Computed values

According to RPA@r²SCAN, SbSeBr [P6₃mc] has a formation energy per atom of -0.46 eV atom⁻¹. At the LDA level, YAgS₂ [C2/m] (remark: doubtful: it includes the strain energy of another functional's geometry) shows a formation energy per atom of -1.42 eV atom⁻¹. According to HSE06, Sn₅Si₃ [P4̄m2] (remark: doubtful: it includes the strain energy of another functional's geometry) has a formation energy per atom of 0.16 eV atom⁻¹. At the SevenNet-0 (machine-learned potential) level, In₂Ga₂P₃Sb [Cm] shows a formation energy per atom of -0.20 eV atom⁻¹. According to mBEEF, Mg₆CdAl [P4/mmm] (remark: doubtful: it includes the strain energy of another functional's geometry) has a formation energy per atom of -0.04 eV atom⁻¹. According to r2SCAN, Sn₃GePb₁₀ [R3m] has a formation energy per atom of 0.17 eV atom⁻¹. At the MS-B86bl level, Cd₂Hg₄Se₃Te₃ [P3m1] shows a formation energy per atom of -0.29 eV atom⁻¹. According to r2SCAN, RbTl3I4 [Cmmm] has a formation energy per atom of -1.11 eV atom⁻¹. According to PBEsol, V₃NiS₆ [R3̄] has a formation energy per atom of -0.92 eV atom⁻¹. When SnSe (Pnma) is measured, the formation enthalpy is -88.7 kJ/mol (298.15 K). According to rSCAN, SnSe [Pm-3m] has a formation energy per atom of -0.12 eV atom⁻¹. According to LDA, LaPtAuAl₂ [P4/nmm] (remark: doubtful: it includes the strain energy of another functional's geometry) has a formation energy per atom of -0.96 eV atom⁻¹. At the PBEsol level, NiSc₂S₄ [Fd3̄m] (remark: not the ground state) shows a formation energy per atom of -1.38 eV atom⁻¹.